* CuHg2GaSe3S [Cm]: r2SCAN meta-GGA volumetric mass density 6.788 g/cm³, average nearest-neighbor distance 2.420 Å, lattice constant a 8.110 Å, unit-cell edge length b 8.170 Å, lattice constant c 7.175 Å, conventional unit-cell parameter β 124.2 degrees
* CdAlNO [Pmc2<sub>1</sub>]: r2SCAN meta-GGA volumetric mass density 5.517 g/cm³, average nearest-neighbor distance 1.921 Å, lattice constant a 3.216 Å, unit-cell edge length b 6.008 Å, lattice constant c 5.277 Å, avg. NN distance at the Cd site (4 neighbors) 2.260 Å
* Pt-Cd compound PtCd<sub>5</sub> [Cmmm]: DFT (PBEsol) volumetric mass density 11.17 g/cm³, average nearest-neighbor distance 2.932 Å, lattice constant a 4.213 Å, unit-cell edge length b 12.70 Å, lattice constant c 4.209 Å, avg. NN distance at the Cd site (12 neighbors) 2.990 Å
* La3InO [P4/mmm]: r2SCAN meta-GGA volumetric mass density 6.976 g/cm³, average nearest-neighbor distance 2.720 Å, lattice constant a 3.683 Å, lattice constant c 9.609 Å, avg. NN distance at the In site (8 neighbors) 3.473 Å
* zinc-blende CdSe [F-43m], -1.2% biaxial strain in the (110) plane: r2SCAN meta-GGA volumetric mass density 5.561 g/cm³, average nearest-neighbor distance 2.645 Å, shortest Se nearest-neighbour distance 2.645 Å, maximum distance from Se to its first-shell neighbors 2.651 Å, strain along the (110) plane normal 1.248 % [expt.: unstrained CdSe (zincblende, F-43m): density = 5.74 g/cm³ (300 K)]
* Lu<sub>2</sub>NbPO<sub>8</sub> [P-42m]: r2SCAN meta-GGA volumetric mass density 7.472 g/cm³, average nearest-neighbor distance 1.805 Å, lattice constant a 5.271 Å, lattice constant c 4.814 Å, average distance between P and its 4 nearest neighbours 1.569 Å, average distance between Nb and its 4 nearest neighbours 1.874 Å
* barium magnesium antimonide BaMg<sub>2</sub>Sb<sub>2</sub> [I4/mmm]: r2SCAN meta-GGA volumetric mass density 4.603 g/cm³, average nearest-neighbor distance 3.056 Å, lattice constant a 4.576 Å, lattice constant c 14.80 Å, avg. NN distance at the Sb site (4 neighbors) 2.874 Å [expt.: BaMg2Sb2 (Al2CaSi2 type, P-3m1): density = 4.47 g/cm³ (X-ray density)]
* KCuInGaTe<sub>4</sub> [I-4]: r2SCAN meta-GGA volumetric mass density 4.930 g/cm³, average nearest-neighbor distance 2.739 Å, lattice constant a 7.123 Å, lattice constant c 10.59 Å, avg. NN distance at the K site (4 neighbors) 3.298 Å
* chalcopyrite AgFeSe<sub>2</sub> [I-42d]: HSE06 hybrid DFT volumetric mass density 5.417 g/cm³, average nearest-neighbor distance 2.462 Å, lattice constant a 5.965 Å, lattice constant c 11.08 Å, avg. NN distance at the Se site (2 neighbors) 2.393 Å
* Ta<sub>3</sub>MoGe<sub>2</sub>C<sub>2</sub> [P3m1]: r2SCAN meta-GGA volumetric mass density 12.05 g/cm³, average nearest-neighbor distance 2.306 Å, lattice constant a 3.246 Å, lattice constant c 12.20 Å, avg. NN distance at the Ge site (12 neighbors) 2.963 Å
* SrCa<sub>3</sub>Sb<sub>4</sub>N<sub>4</sub> [Cm]: r2SCAN meta-GGA volumetric mass density 4.814 g/cm³, average nearest-neighbor distance 2.155 Å, lattice constant a 10.15 Å, unit-cell edge length b 8.715 Å, lattice constant c 7.572 Å, conventional unit-cell parameter β 129.3 degrees
* platinum thallium fluoride PtTlF<sub>6</sub> [C2/m]: r2SCAN+rVV10 volumetric mass density 8.061 g/cm³, average nearest-neighbor distance 2.021 Å, lattice constant a 6.258 Å, unit-cell edge length b 7.245 Å, lattice constant c 4.788 Å, conventional unit-cell parameter β 103.0 degrees
* hafnium titanium telluride HfTiTe<sub>4</sub> [I-4m2]: r2SCAN meta-GGA volumetric mass density 6.656 g/cm³, average nearest-neighbor distance 2.792 Å, lattice constant a 5.641 Å, lattice constant c 11.55 Å, mean first-shell distance ⟨R⟩ for the Te site 2.812 Å
* Pd-In compound PdIn [Pm-3m], +0.8% uniaxial strain along [110]: r2SCAN meta-GGA volumetric mass density 10.52 g/cm³, average nearest-neighbor distance 2.822 Å, shortest In nearest-neighbour distance 2.822 Å, maximum distance from In to its first-shell neighbors 2.839 Å, average lateral strain -0.302 %
* ScC<sub>3</sub>O<sub>6</sub>H<sub>3</sub> [R3m]: r2SCAN meta-GGA volumetric mass density 2.678 g/cm³, average nearest-neighbor distance 1.255 Å, lattice constant a 10.01 Å, lattice constant c 3.861 Å, avg. NN distance at the Sc site (9 neighbors) 2.345 Å
* MgZn2SbAs [C2/m]: DFT (PBEsol) volumetric mass density 5.580 g/cm³, average nearest-neighbor distance 2.613 Å, lattice constant a 15.62 Å, unit-cell edge length b 4.158 Å, lattice constant c 7.261 Å, conventional unit-cell parameter β 117.4 degrees
* indium gallium phosphide In<sub>2</sub>Ga<sub>5</sub>P<sub>7</sub> [I-4m2]: r2SCAN meta-GGA volumetric mass density 4.338 g/cm³, average nearest-neighbor distance 2.397 Å, lattice constant a 3.938 Å, lattice constant c 39.25 Å, avg. NN distance at the P site (4 neighbors) 2.419 Å
* Sc-Au-Sn compound ScAu<sub>4</sub>Sn [P6/mmm]: r2SCAN meta-GGA volumetric mass density 13.56 g/cm³, average nearest-neighbor distance 2.822 Å, lattice constant a 4.746 Å, lattice constant c 5.974 Å, avg. NN distance at the Sc site (14 neighbors) 3.078 Å
* indium gallium nitride In<sub>4</sub>Ga<sub>3</sub>N<sub>7</sub> [R3m]: r2SCAN meta-GGA volumetric mass density 6.605 g/cm³, average nearest-neighbor distance 2.025 Å, lattice constant a 3.380 Å, lattice constant c 58.45 Å, avg. NN distance at the N site (4 neighbors) 2.078 Å
* beryllium lead nitride BePbN<sub>2</sub> [I-42d]: HSE06 hybrid DFT volumetric mass density 8.670 g/cm³, average nearest-neighbor distance 1.891 Å, lattice constant a 4.539 Å, lattice constant c 9.081 Å, avg. NN distance at the Pb site (4 neighbors) 2.168 Å
* NaAg2PoF [P4/mmm]: r2SCAN meta-GGA volumetric mass density 7.523 g/cm³, average nearest-neighbor distance 2.494 Å, average distance between Na and its 2 nearest neighbours 2.168 Å, average distance between Ag and its 2 nearest neighbours 2.437 Å
* Ta-Pd compound Ta<sub>2</sub>Pd [I4/mcm]: r2SCAN meta-GGA volumetric mass density 14.99 g/cm³, average nearest-neighbor distance 2.669 Å, lattice constant a 6.389 Å, lattice constant c 5.081 Å, avg. NN distance at the Pd site (10 neighbors) 2.695 Å
* Ni-Pt-Pd compound NiPt<sub>2</sub>Pd [P4/mmm]: r2SCAN meta-GGA volumetric mass density 16.32 g/cm³, average nearest-neighbor distance 2.631 Å, lattice constant a 2.738 Å, lattice constant c 7.540 Å, avg. NN distance at the Ni site (12 neighbors) 2.643 Å
* Zr-Pt-In compound Zr<sub>2</sub>Pt<sub>3</sub>In<sub>2</sub> [R-3m]: r2SCAN meta-GGA volumetric mass density 11.78 g/cm³, average nearest-neighbor distance 2.799 Å, lattice constant a 4.662 Å, lattice constant c 22.41 Å, mean first-shell distance ⟨R⟩ for the Pt site 2.971 Å
* Sc-Cu-In compound ScCu<sub>4</sub>In [F-43m], +1.6% uniaxial strain along [001]: r2SCAN meta-GGA volumetric mass density 7.917 g/cm³, average nearest-neighbor distance 2.610 Å, shortest In nearest-neighbour distance 2.897 Å, maximum distance from In to its first-shell neighbors 3.044 Å, average lateral strain -0.473 %
* Ga<sub>3</sub>P<sub>2</sub>As [Pmm2]: r2SCAN meta-GGA volumetric mass density 4.551 g/cm³, average nearest-neighbor distance 2.377 Å, lattice constant a 3.906 Å, unit-cell edge length b 11.72 Å, lattice constant c 5.516 Å, avg. NN distance at the Ga site (4 neighbors) 2.391 Å
* Y2MnRu3Si4 [C222]: r2SCAN meta-GGA volumetric mass density 6.527 g/cm³, average nearest-neighbor distance 2.513 Å, lattice constant a 5.778 Å, unit-cell edge length b 9.883 Å, lattice constant c 5.777 Å, average distance between Mn and its 4 nearest neighbours 2.422 Å
* K2CdSnBr6 [R3]: DFT (PBEsol) volumetric mass density 3.904 g/cm³, average nearest-neighbor distance 2.875 Å, lattice constant a 7.764 Å, lattice constant c 19.28 Å, avg. NN distance at the K site (6 neighbors) 3.331 Å
* HfTaPt4 [Cmmm]: r2SCAN meta-GGA volumetric mass density 18.98 g/cm³, average nearest-neighbor distance 2.753 Å, average distance between Hf and its 10 nearest neighbours 2.805 Å, average distance between Ta and its 10 nearest neighbours 2.800 Å
* Re2CoSn3 [Cmmm]: r2SCAN meta-GGA volumetric mass density 11.35 g/cm³, average nearest-neighbor distance 2.659 Å, lattice constant a 5.282 Å, unit-cell edge length b 9.730 Å, lattice constant c 4.485 Å, avg. NN distance at the Re site (10 neighbors) 2.742 Å
* MoWTa₂P₄ [P3m1]: r2SCAN meta-GGA volumetric mass density 10.55 g/cm³, average nearest-neighbor distance 2.483 Å, lattice constant a 3.267 Å, lattice constant c 13.03 Å, avg. NN distance at the P site (6 neighbors) 2.493 Å
* ZrTaO<sub>4</sub>F [P222<sub>1</sub>]: HSE06 hybrid DFT volumetric mass density 6.381 g/cm³, average nearest-neighbor distance 1.941 Å, lattice constant a 4.098 Å, unit-cell edge length b 6.207 Å, lattice constant c 7.268 Å, average distance between Ta and its 5 nearest neighbours 1.940 Å